Crystal; Space group; System; Method; Result
Fe2Ni3; No. 12; (100) surface, film thickness 7.2 Å; PBEsol; "mean nearest-neighbor separation 2.395 Å; film thickness (nucleus to nucleus) 6.163 Å; minimum atomic pair distance r_min 2.369 Å"
NiCoPtAl3; P4mm; (110) surface, 8.1 Å film; PBE; "mean nearest-neighbor separation 2.480 Å; film thickness (nucleus to nucleus) 6.404 Å; minimum atomic pair distance r_min 2.381 Å"
MgSnAs2; No. 160; (11-20) surface, film thickness 4.3 Å; PBEsol; "mean nearest-neighbor separation 2.530 Å; film thickness (nucleus to nucleus) 3.004 Å; minimum atomic pair distance r_min 2.504 Å"
CrBr3; R-3; sheet, 3 layers; rev-vdW-DF2; "mean nearest-neighbor separation 2.503 Å; vertical distance between the top and bottom atoms 15.07 Å; mean spacing of neighbouring layers 6.102 Å"
γ′-Ni3Al; Pm-3m; (111) surface, 4.1 Å film; PBEsol; "mean nearest-neighbor separation 2.423 Å; film thickness (nucleus to nucleus) 2.229 Å; minimum atomic pair distance r_min 2.398 Å"
titanium orthosilicate; No. 65; (010) surface, film thickness 15.9 Å; PBE; "mean nearest-neighbor separation 1.830 Å; film thickness (nucleus to nucleus) 15.13 Å; minimum atomic pair distance r_min 1.710 Å"
Ti2AlC MAX phase; No. 194; (11-20) surface, film thickness 6.1 Å; PBEsol; "mean nearest-neighbor separation 2.193 Å; film thickness (nucleus to nucleus) 4.427 Å; minimum atomic pair distance r_min 1.978 Å"
SiGe2N4; P21/m; (010) surface, 7.6 Å film; PBEsol; "mean nearest-neighbor separation 1.741 Å; film thickness (nucleus to nucleus) 6.666 Å; minimum atomic pair distance r_min 1.623 Å"
ZrTiN2; No. 123; (110) surface, film thickness 8.8 Å; LDA; "mean nearest-neighbor separation 2.083 Å; film thickness (nucleus to nucleus) 6.675 Å; minimum atomic pair distance r_min 1.953 Å"
Sn3S4Se2; No. 12; sheet, layer number N = 1; PBE+D3(BJ); "mean nearest-neighbor separation 2.607 Å; vertical distance between the top and bottom atoms 3.292 Å; length of lattice vector a 3.716 Å; b 19.25 Å"
Ga3As2Sb; I-4m2; (100) surface, 6.3 Å film; PBE; "mean nearest-neighbor separation 2.532 Å; film thickness (nucleus to nucleus) 4.902 Å; minimum atomic pair distance r_min 2.492 Å"
In2CS; P3m1; (11-20) surface, 7.6 Å film; PBEsol; "mean nearest-neighbor separation 2.232 Å; film thickness (nucleus to nucleus) 6.039 Å; minimum atomic pair distance r_min 2.090 Å"
YAlO3; R-3c; (11-20) surface, 5.3 Å film; r²SCAN; "mean nearest-neighbor separation 1.911 Å; film thickness (nucleus to nucleus) 4.465 Å; minimum atomic pair distance r_min 1.804 Å"
Ge2STe; No. 8; (010) surface, film thickness 6.0 Å; PBEsol; "mean nearest-neighbor separation 2.485 Å; film thickness (nucleus to nucleus) 4.142 Å; minimum atomic pair distance r_min 2.227 Å"
RbCuTe; No. 129; (100) surface, film thickness 4.7 Å; PBE; "mean nearest-neighbor separation 2.796 Å; film thickness (nucleus to nucleus) 3.165 Å; minimum atomic pair distance r_min 2.592 Å"
HfZrSe2Te2; No. 10; sheet, layer number N = 1; r2SCAN+D3(BJ); "mean nearest-neighbor separation 2.745 Å; vertical distance between the top and bottom atoms 3.650 Å; length of lattice vector a 3.883 Å; b 6.713 Å"